Calculated properties

1. orthorhombic Y4Au3Zn (space group Pmm2, no. 25), neutral point defect V_Au (site 2 of 3), 32-atom host supercell: DFT-r2SCAN mean outward shift of the defect site's first shell of neighbours -0.003 Å, largest shift of a host atom 0.078 Å
2. BaZrNb2O8 (space group P-3m1), (11-20) surface, 8.8 Å film: r²SCAN+D3(BJ)-ATM work function 5.19 eV
3. triclinic Y6Bi2Sb3Te (space group P-1, no. 2): DFT-PBEsol density of states within about 0.4 eV of the Fermi level 0.234 states/eV per atom
4. TiMnFeCo (space group F-43m): PBEsol+DMFT largest lasting moment of a d shell in the paramagnet 3.264 μB, largest instantaneous moment of a d shell 3.489 μB
5. orthorhombic La2Al4SnSi3 (space group Amm2, no. 38): DFT-PBEsol mean distance from Sn to its 5 nearest neighbours 2.741 Å
6. RuAsSe (space group P21/c), Cl substituting for Se, 1 in 12: PBEsol0 calculated widest gap near the Fermi level 1.475 eV, calculated gap between filled and empty levels 1.475 eV, net spin moment of the cell 1 μB, largest spin moment on one atom 0.390 μB
7. Sr2Rh4Sn3Bi (space group P-4m2), neutral Sn vacancy (5-fold site), 30-atom cell, from the pure elements: DFT-HSE06 (remark: doubtful: it includes the strain energy of another functional's geometry) formation energy 3.42 eV
8. monoclinic Y5SbSe4 (space group C2/m, no. 12), point defect Cl_Se (site 2 of 2), substituted fraction x = 1/20: r²SCAN+SOC (remark: doubtful: it includes the strain energy of another functional's geometry) substitution energy 1.35 eV
9. La2FeCoO6 (space group R-3): DFT-HSE06 formation energy -2.62 eV/atom
10. orthorhombic Cu5AuAg2In6Sn2 (space group Fmm2, no. 42): SG4 (remark: doubtful: it includes the strain energy of another functional's geometry) formation energy -0.03 eV/atom
11. monoclinic SnGe7 (space group C2/m, no. 12): DFT-r2SCAN lattice constant a 14.20 Å, lattice constant b 8.196 Å, lattice constant c 7.089 Å
12. cubic inverse perovskite Ca3SiO: SCAN+rVV10 calculated gap between filled and empty levels 0.157 eV